Compound, Case, Theory, Remark, C_Q (e²qQ/h) of ⁷¹Ga [MHz]
a-InGaZnO4 model prepared by cooling at 270 K/ps, "Ga atom (bonded to 4 O; 2.42 Å from the defect) at interstitial H (charge -1; as a hydroxyl; nearest metals Ga at 2.4 Å, In at 2.5 Å, Zn at 2.5 Å, In at 2.8 Å and In at 2.8 Å)", LAK on r²SCAN geometries, "such values missed their lab check; a learned potential made the glass; metals trap two of the electrons, and in HSE06 such forms are almost never as stable as charge +1; includes a lasting rearrangement of the glass", 21.3
Ga2O3 in the amorphous phase, "Ga atom (bonded to 4 O; 3.51 Å from the defect) at interstitial H (charge +1; as a hydroxyl; nearest metals Ga at 2.4 Å, Ga at 2.5 Å, Ga at 2.8 Å, Ga at 3.3 Å and Ga at 3.3 Å)", HSE06 on r²SCAN geometries, such values missed their lab check; a learned potential made the glass; includes a lasting rearrangement of the glass, -19.5